Simulation summary

rev-vdW-DF2 on r²SCAN+rVV10 geometries gives one N2 molecule in amorphous Al2SiO5 network (at one cell's bottleneck, in a ring of 3 Al, 3 Si and 6 O atoms, centred 1.95 Å from the nearest atom of the undisturbed glass, closest contact N to O 2.25 Å) (remark: not checked against measurements; a learned potential made the glass; bonds of the glass change; counted from a lower form of the glass; the top is approximate, as no saddle converged) an E_TS − E_min for diffusion (TS: highest point of the easiest path through the glass, min: lowest-energy site) of 2.62 eV.

PBE0-D3(BJ) on r²SCAN+rVV10 geometries predicts that one triplet O2 molecule in SiBCN glass (H atomic fraction 8%, model stoichiometry Si28B24N54C8H10) (at one cell's bottleneck, in a ring of 7 Si, 4 B and 11 N atoms, centred 1.86 Å from the nearest atom of the undisturbed glass, closest contact O to H 2.14 Å) (remark: not checked against measurements; the glass is a bond-switching model; the search can miss sites where the gas takes an electron or reacts; for the intact gas, which may also react with the glass; counted from a lower form of the glass) has an E_TS − E_min for diffusion (TS: highest point of the easiest path through the glass, min: lowest-energy site) of 1.10 eV.

PBE0-D3(BJ) on r²SCAN+rVV10 geometries gives one NH3 molecule in B/P co-doped amorphous silica (3 B and 2 P per 14 Si, Si28B6P4O75 supercell) (remark: not checked against measurements; the glass is a bond-switching model; in some cells a lower path may be missing, or a structure isn't fully relaxed, or the barrier is only a lower bound for its path) a migration barrier from the lowest-energy site to the highest saddle point on the most favorable path through the glass, median across 5 simulation cells of 1.62 eV.

r²SCAN+rVV10 gives one N2 molecule in organosilicate glass (SiCOH) with CH3/Si = 1/3 (Si30C10O55H30 model) (remark: not checked against measurements; the glass is a bond-switching model; in some cells what the saddle joins is unconfirmed, or the top is approximate, as no saddle converged, or the barrier is only a lower bound for its path, or a structure isn't fully relaxed) a migration barrier from the lowest-energy site to the highest saddle point on the most favorable path through the glass, median across 5 simulation cells of 0.66 eV and a zero-point-corrected migration barrier (maximum along the most favorable pathway through the glass, referenced to the deepest site, median of 5 simulation cells) of 0.69 eV.

rev-vdW-DF2 on r²SCAN+rVV10 geometries predicts that one Ne atom in amorphous sp²-bonded BN (at one cell's bottleneck, in a ring of 6 B and 6 N atoms, centred 1.88 Å from the nearest atom of the undisturbed glass, closest contact Ne to B 2.17 Å) (remark: not checked against measurements; the glass is a bond-switching model; counted from a lower form of the glass) has an E_TS − E_min for diffusion (TS: highest point of the easiest path through the glass, min: lowest-energy site) of 3.20 eV.

rev-vdW-DF2 on r²SCAN+rVV10 geometries gives one NH3 molecule in a-SiN:H ([H] = 20 at.%, cell composition Si44N62H26) (at one cell's bottleneck, in a ring of 7 Si and 7 N atoms, centred 1.45 Å from the nearest atom of the undisturbed glass, closest contact H to H 1.67 Å) (remark: not checked against measurements; the glass is a bond-switching model; bonds of the glass change; for the intact gas, which may also react with the glass; a lower path may be missing; counted from a lower form of the glass) an E_TS − E_min for diffusion (TS: highest point of the easiest path through the glass, min: lowest-energy site) of 3.22 eV.

PBE0-D3(BJ) on r²SCAN+rVV10 geometries gives one triplet O2 molecule in a-C:H with 36 at.% H (modeled as C96H54) (at one cell's bottleneck, in a ring of 21 C atoms, centred 1.44 Å from the nearest atom of the undisturbed glass, closest contact O to H 1.94 Å) (remark: not checked against measurements; the glass is a bond-switching model; the search can miss sites where the gas takes an electron or reacts; another electronic state may be lower) an E_TS − E_min for diffusion (TS: highest point of the easiest path through the glass, min: lowest-energy site) of 1.35 eV.

r²SCAN+rVV10 gives one H2 molecule in amorphous TiSi2O6 (remark: not checked against measurements; a learned potential made the glass; in some cells counted from a lower form of the glass) a migration barrier from the lowest-energy site to the highest saddle point on the most favorable path through the glass, median across 5 simulation cells of 0.48 eV and a zero-point-corrected migration barrier (maximum along the most favorable pathway through the glass, referenced to the deepest site, median of 5 simulation cells) of 0.54 eV.

PBE0-D3(BJ) on r²SCAN+rVV10 geometries gives one Ar atom in amorphous Si2N2O network (at one cell's bottleneck, in a ring of 6 Si, 5 N and 1 O atoms, centred 1.56 Å from the nearest atom of the undisturbed glass, closest contact Ar to O 2.23 Å) (remark: not checked against measurements; a learned potential made the glass; counted from a lower form of the glass) an E_TS − E_min for diffusion (TS: highest point of the easiest path through the glass, min: lowest-energy site) of 5.73 eV.

r²SCAN+rVV10 gives one Kr atom in hydrogenated amorphous silicon carbonitride (SiCN:H) with 21% H (modelled as Si46N32C26H28) (remark: not checked against measurements; the glass is a bond-switching model; in some cells counted from a lower form of the glass) a migration barrier from the lowest-energy site to the highest saddle point on the most favorable path through the glass, median across 5 simulation cells of 3.13 eV and a zero-point-corrected migration barrier (maximum along the most favorable pathway through the glass, referenced to the deepest site, median of 5 simulation cells) of 3.13 eV.

r²SCAN+rVV10 gives one Ne atom in amorphous HfO2 (remark: not checked against measurements; a learned potential made the glass; in some cells the gas only turns or shifts at the saddle, or a lower path may be missing, or a structure isn't fully relaxed) a migration barrier from the lowest-energy site to the highest saddle point on the most favorable path through the glass, median across 5 simulation cells of 2.14 eV and a zero-point-corrected migration barrier (maximum along the most favorable pathway through the glass, referenced to the deepest site, median of 5 simulation cells) of 2.15 eV.